DFT (LDA) predicts that Ca2Sb2O7 (C2/m) (remark: doubtful: it includes the strain energy of another functional's geometry) has a formation energy of -2.32 eV per atom. DFT-PBEsol predicts that NbTa2Mo (F-43m) has a formation energy of -0.06 eV per atom. SevenNet-0 (machine-learned potential) predicts that Li2Cd2PSb (#160) has an incompressibility of 41 GPa. r2SCAN+rVV10 predicts that MnGe2I6 (#12) (fixed MgGe2I6 cell) (remark: without LO-TO splitting) has a top zone-centre optical mode of 177 cm⁻¹. optPBE-vdW gives copper niobate (CuNb2O6) (#2) (remark: not the ground state; doubtful: the gap is so narrow that the bands may be inverted) a harmonic average of the effective mass of holes over crystal directions of 1.312 m0. DFT-r2SCAN predicts that YSc3In2N6 (#10) has a calculated min. direct gap of 1.251 eV. DFT-HSE06 predicts that In4AlP4Sb (#44) (+1.5% uniaxial strain parallel to [010]) (remark: without LO-TO splitting) has a top zone-centre optical mode of 394 cm⁻¹. LAK predicts that ScZrN2 (R-3m) has a calculated band gap of 0.00 eV. HLE16 predicts that Ca2SrHf2O7 (#139) has a calculated min. direct gap of 4.094 eV. AM05 predicts that Pb2Mg2S3Se (#166) has a harmonic average of the effective mass of holes over crystal directions of 0.298 m0. MACE-MPA-0 (machine-learned potential) predicts that MnPb4 (#229) has an incompressibility of 32 GPa. DFT (LDA) predicts that Al3PAsSb (#156) (remark: without LO-TO splitting) has a top zone-centre optical mode of 431 cm⁻¹. SevenNet-0 (machine-learned potential) predicts that YPt2In (#225) (remark: without LO-TO splitting) has a top zone-centre optical mode of 140 cm⁻¹. WC predicts that Na3AuI2 (#139) has a conduction-band effective mass of 0.62 m0. DFT-HSE06 gives BaZn2GeAs (#107) (remark: without LO-TO splitting) a top zone-centre optical mode of 188 cm⁻¹. DFT-r2SCAN gives CdAl4P4Te (#160) a lattice parameter along the a axis of 3.963 Å, a unit cell dimension c of 50.27 Å, a density of 3.439 g/cm^3 and a mean NN distance of 2.421 Å. DFT-HSE06 gives Y2Se3 (C2/m) a formation energy of -2.17 eV per atom. DFT-HSE06 gives MgBi4O8 (#2) a calculated band gap of 1.99 eV. PET-OMAD-S (machine-learned potential) predicts that CdPtAgAu5 (#71) has an incompressibility of 159 GPa. DFT-r2SCAN predicts that Na3VS2Se2 (#35) has a relative permittivity ε_r (electronic contribution, averaged over directions) of 2.434 and a static refractive index n(0) averaged over directions of 1.560. DFT-PBEsol gives Nb2Ti2CN3 (#6) a resistivity ρ at 300 K of 60.5 μΩ cm. DFT-r2SCAN gives KGaGeSeS3 (#1) a mean interatomic distance between selenium and its 2 nearest neighbouring atoms of 2.395 Å. DFT-PBEsol gives MgSnPAs (#9) a conduction-band effective mass of 0.09 m0. vdW-DF-cx predicts that SrMgPt2Si2 (#164) has a formation energy of -0.87 eV per atom.